Simulation summary

DFT-HSE06 run on Al- and Ta-codoped o-HfO2 (Pca2₁), Al at 6.25% and Ta at 6.25% of the cation sublattice, mechanically free, single Hf28Al2Ta2O64 SQS, monodomain, long axis as 1, polarization as 3, sign of P taken from the fluorite reference (remark: not checked against measurements) finished: C44 = 92 GPa, C55 = 70 GPa, C66 = 118 GPa
r2SCAN-D4//ωB97X-D3(BJ) run on gaseous As(tBu), name: (tert-butyl)arsenic (remark: not checked against measurements) finished: vertical ionisation energy (VIE) = 8.46 eV, adiabatic ionisation energy to the rearranged cation = 7.79 eV, E(neutral) − E(anion) with both at the neutral equilibrium geometry = 0.80 eV, electron affinity (adiabatic) = 0.90 eV, VDE (anion) = 0.89 eV
RPBE-D3//r2SCAN+rVV10 run on imidazole adsorbed on α-cristobalite SiO2(101) with 4.9 single silanols per nm², non-dissociative adsorption, θ = 0.61 nm⁻² (remark: the same calculation in r2SCAN+rVV10 missed its lab check) finished: adsorption energy (negative if bound) = -0.99 eV
B2GP-PLYP-D3(BJ)//ωB97X-D3(BJ) run on gas-phase dissociative electron attachment e⁻ + HfCpMe2 → HfCpMe + CH3⁻ (remark: not checked against measurements) finished: thermochemical threshold Eth(0 K) = 3.18 eV
rev-vdW-DF2 on r2SCAN+rVV10 geometries run on amorphous SiN:H containing 20 at.% hydrogen (modeled as Si44N62H26), reaction Si-N + NH3 → Si-NH2 + H-N of one molecule with one Si-N bond, a single typical 1.72 Å bond between the attacked Si (bound to 4 N) and the leaving N (bound to 3 Si, angles to the bond 123° and 147°) (remark: not checked against measurements; the glass is a bond-switching model) finished: E(pre-reaction complex) − E(empty glass) − E(free molecule) = -0.10 eV
DFT-HSE06 run on monoclinic HfO2 (P21/c), Tc on Hf's site, net spin 1 μB at charge -4 and 0 μB at charge -5 (remark: one charge is never the lowest (negative U); such energies were too low in their lab check) finished: vertical photoionisation energy for electron release from charge state -5 = 1.48 eV
LAK on r2SCAN geometries run on indium gallium oxide (amorphous, 1 In per 5 Ga), O atom (neighbours Ga at 1.84 Å (which has 4 O), Ga at 1.85 Å (4 O), Ga at 1.96 Å (5 O); H at 2.12 Å; 2.12 Å from the defect) at interstitial H (charge 0; as unbonded H; nearest metals Ga at 2.2 Å, Ga at 2.9 Å, Ga at 3.0 Å, Ga at 3.1 Å and Ga at 3.1 Å) (remark: a learned potential made the glass; this form is never the stable one in HSE06) finished: isotropic component of the ¹⁷O hyperfine tensor = -61.6 MHz, ¹⁷O hyperfine coupling Axx (smallest-magnitude principal value) = -44.0 MHz, ¹⁷O hyperfine coupling Ayy (intermediate-magnitude principal value) = -44.3 MHz, principal ¹⁷O hyperfine coupling constant of largest magnitude = -96.7 MHz
LDA on r2SCAN+rVV10 geometries run on 6-cation-layer unsupported (101) slab of anatase TiO2 (space group I41/amd), pristine surface (remark: not checked against measurements) finished: specific surface energy (mean of both faces) = 0.80 J/m^2, magnitude of the vacuum-level step across the film = 0.01 eV
PBE0-D3(BJ) on r2SCAN+rVV10 geometries run on a-SiBCN (8 at.% H, Si28B24N54C8H10 supercell), reaction Si-N + H2O → Si-OH + H-N of one molecule with one Si-N bond, at one representative 1.71 Å Si–N bond, attacked Si coordinated by 3 N and 1 C, leaving N by 1 H and 2 Si at 114° and 128° to that bond (remark: not checked against measurements; the glass is a bond-switching model; this glass's gap and easiest reactions may be those of defects) finished: E(pre-reaction complex) − E(empty glass) − E(free molecule) = -0.62 eV
r2SCAN+rVV10//rev-vdW-DF2 run on the reaction MoN(CO)* → MoN* + CO* on Mo/N-terminated β-Mo2N(001) (remark: this method puts whole depositions too far uphill) finished: reaction energy for separately adsorbed reactants and products = 0.08 eV
rev-vdW-DF2 run on formation of atomic silicon and hexafluoroacetylacetonate from SiOC(CF3)(CHC(CF3)(O)) on Rh(211) (all species adsorbed), hfac: hexafluoroacetylacetonate (remark: this method missed its lab check; the barrier may be too low, as DFT didn't follow the whole path) finished: Ea from the adsorbed reactant = 1.13 eV
LAK + Boltzmann transport with a constant relaxation time run on tetragonal YCoGa5 (P4/mmm, tetragonal), structure optimized with r2SCAN (remark: the same calculation in r2SCAN missed its lab check on Hall coefficients for a constant mean free path; the mean Hall coefficient's sign depends on the scattering that is assumed) finished: ordinary Hall effect (OHE) coefficient in a weak a-axis magnetic field at 295 K (negative for electrons) = 0.253 ×10⁻¹⁰ m³/C, low-field ordinary Hall coeff. (295 K, B ∥ c, n-type negative) = -2.45 ×10⁻¹⁰ m³/C, direction-averaged ordinary low-field Hall coefficient RH at 295 K (negative for electrons) = -0.648 ×10⁻¹⁰ m³/C
DFT-r2SCAN run on amorphous In-Ga-Zn oxide (In:Ga:Zn = 2:1:1), O atom (bonded to 1 Ga and 2 Zn; 2.37 Å from the defect) at interstitial H (charge -1; as H on metal; nearest metals In at 1.7 Å, Zn at 2.3 Å, Ga at 3.0 Å, In at 3.4 Å and In at 3.4 Å) (remark: such values missed their lab check; a learned potential made the glass; usually not the lowest form at this charge) finished: ¹⁷O quadrupolar coupling constant C_Q = 6.33 MHz, η (EFG) = 0.27
r2SCAN-D4//ωB97X-D3(BJ) run on gas-phase dissociative ionization e⁻ + benzotriazole → C6H4N3⁺ (SMILES c1ccc2c(c1)[N]N=N2) + H + 2 e⁻ (remark: a ground state's spin is unsure) finished: thermochemical threshold Eth(0 K) = 13.55 eV
HSE06-D3(BJ)//r2SCAN+rVV10 with a ωB97M-V cluster correction run on NH2/NH-terminated β-Si3N4(0001) (6.0 and 6.0 nm⁻², respectively), reaction N-H* + SiH2I2 → N-SiHI2* + H2 (first ligand exchange), 1.50 nm² surface cell (remark: r2SCAN+rVV10 missed its lab check on barriers) finished: activation energy Ea measured from the adsorbed state = 1.65 eV, ETS relative to the separated reactants = 0.84 eV, reverse barrier height measured from the adsorbed product state = 2.13 eV, overall energy barrier including desorption (largest rise from any state to a subsequent one) = 1.65 eV
r2SCAN+rVV10 run on tetragonal (P42/nmc) ZrO2 with La on 6.25% of the cation sites, Y on 6.25% of the cation sites and compensating vacancies on 3.12% of the O sites, stress-free, one quasi-random Zr28La2Y2O62 cell finished: V/N_cation = 34.28 Å³
rev-vdW-DF2 run on an adlayer of Cp on Ni/Si-terminated NiSi(010) (axes b < a < c), 1.73 nm² cell finished: WF at 2.3 per nm² = 3.63 eV, mean Bader partial charge summed over each adsorbate, at 2.3 adsorbates per square nanometer = -1.43 e, WF at 2.9 per nm² = 3.68 eV, mean Bader partial charge summed over each adsorbate, at 2.9 adsorbates per square nanometer = -1.40 e, WF at 3.5 per nm² = 3.87 eV, mean Bader partial charge summed over each adsorbate, at 3.5 adsorbates per square nanometer = -1.60 e
ωB97M-V//ωB97X-D3(BJ) run on gaseous SnO2, name: tin dioxide finished: O 2p contribution to the orbital occupied by the extra electron at the optimized anion geometry = 65 %, Sn 5s contribution to the orbital occupied by the extra electron at the optimized anion geometry = 19 %, Sn 5p contribution to the orbital occupied by the extra electron at the optimized anion geometry = 10 %, fraction of the relaxed anion's excess-electron orbital outside the occupied free-atom shells = 5 %, rms radius of the anion orbital holding the extra electron after geometry relaxation = 1.9 Å
harmonic transition-state theory on rev-vdW-DF2 run on the reaction Ru(tmm)* → Ru(CH2C(CH)CH2)* + H* on Ru(10-11), tmm: trimethylenemethane (remark: this method missed its lab check on barriers) finished: log10 of the forward rate coefficient in s⁻¹ at 200 °C = 10.2, log10 of the forward rate coefficient in s⁻¹ at 300 °C = 10.7, log10 of the forward rate coefficient in s⁻¹ at 400 °C = 11.0, log10(k_rev/s⁻¹) at 300 °C, per site at unit coverages = 7.3
rev-vdW-DF2 run on tetragonal Mo5Si3(101) slab (I4/mcm, tetragonal), outer planes as cut: Si/Mo/MoSi/Mo at depths of 0.0/0.3/0.4/0.5 Å, axes: 9.7 × 9.7 × 4.9 Å (remark: not checked against measurements) finished: WF = 4.65 eV
r2SCAN-D4//ωB97X-D3(BJ) run on gas-phase dissociation W(O)Me → WMe + O (remark: not checked against measurements) finished: energy required to break the bond at T = 0 K = 7.38 eV
r2SCAN+rVV10 run on 3-layer MoS2 with AbA BcB AbA stacking, site order: bottom to top, uppercase = anion (remark: not checked against measurements) finished: projected weight of the lowest-energy conduction band state on layer 2 from the bottom = 0.00 %, projected weight of the lowest-energy conduction band state on layer 3 from the bottom = 50 %
r2SCAN+rVV10 run on antipolar Pbca-HfO2 with 3.12% of the host cations replaced by gadolinium and 3.12% by niobium, 0 GPa, Hf30GdNbO64 quasirandom supercell, single configuration finished: effective coordination number of Gd = 6.8, average first-shell bond length of Gd = 2.287 Å, effective coordination number of Hf = 6.8, average first-shell bond length of Hf = 2.134 Å, effective coordination number of Nb = 6.6, average first-shell bond length of Nb = 2.050 Å
scalar-relativistic r2SCAN run on free pair of neutral chromium and niobium atoms, head-on impact, CM-frame energies, lowest electronic state obtained (remark: not checked against measurements) finished: minimum interatomic separation R_min in a collision at 1 eV = 1.564 Å, minimum interatomic separation R_min in a collision at 3 eV = 1.489 Å, minimum interatomic separation R_min in a collision at 10 eV = 1.363 Å, minimum interatomic separation R_min in a collision at 30 eV = 1.203 Å, minimum interatomic separation R_min in a collision at 100 eV = 0.992 Å, minimum interatomic separation R_min in a collision at 300 eV = 0.796 Å